formula; symmetry; method; calculated electronic band gap [eV]
Na17CaMg18RhBi17; P4mm; DFT-HSE06; 0.00
Ba5Sn4O13; P4/mmm, No. 123; DFT-r2SCAN; 1.73
cubic K2Sn2O3; -; DFT-r2SCAN; 1.50
Tl2SiO5; C2/c, No. 15; G0W0 with spin-orbit coupling; 1.73
Sr2Pt(OH)2S2; C2/m, No. 12; DFT-HSE06; 2.42
TiVN2; R-3m, No. 166; DFT-r2SCAN; 0.00
Bi10MnTe7; C2/m; DFT-HSE06; 0.00
TiMnGe; Pnma, No. 62; DFT-r2SCAN; 0.00
MgSnAs2; P-4m2, No. 115; r2SCANh; 0.78
YSb3O6; R-3; DFT-HSE06; 3.69
ZnInGaP4H4; Pc, No. 7; DFT-HSE06; 2.82
K3Al3Sb4; Pnna, No. 52; DFT-HSE06; 1.49
Ba16CuAl6NbSb8S40; Cm; HSEsol; 2.35
BaGd7Sc7HfO16; Cm, No. 8; DFT-HSE06; 0.57
LiGe2SiP3; Pmc21, No. 26; DFT-HSE06; 1.73
TiZnAl17As19; P1; r2SCAN+rVV10; 1.24